First-principles data

[GGA-PBEsol] Ti2Pt2GeSi (space group R3m): bulk modulus = 174 GPa
[MACE-MPA-0 (machine-learned potential)] CdEr3N (space group Pm-3m): formation energy = -0.9 eV per atom
[r2SCAN meta-GGA] Ag3Tl2BiO6 (space group C2/m), -0.8% biaxial strain in the (100) plane: volume = 17 Å³ per atom
[GGA-PBEsol] NaGeSb (space group P63mc): elastic constant C44 = 12.90 GPa, Poisson's ratio (Hill average) = 0.257, longitudinal speed of sound in a polycrystal = 3.458 km/s, transverse speed of sound in a polycrystal = 1.977 km/s, elastic Debye temperature = 217.1 K
[r2SCAN meta-GGA] RuPt (space group P4/mmm), shear strain of +1.8% between the [100] and [001] directions (remark: without LO-TO splitting): highest zone-center phonon = 207 cm⁻¹
[r2SCAN meta-GGA] Cs2PbClI2Br3 (space group Fmm2): volume = 40 Å³ per atom
[r2SCAN meta-GGA] wurtzite MgSe (space group P63mc), -4.5% biaxial strain in the (10-10) plane (remark: without LO-TO splitting): highest zone-center phonon = 306 cm⁻¹
[WC] ScTaB4 (space group P6/mmm) (remark: doubtful: it includes the strain energy of another functional's geometry): formation energy = -1.0 eV per atom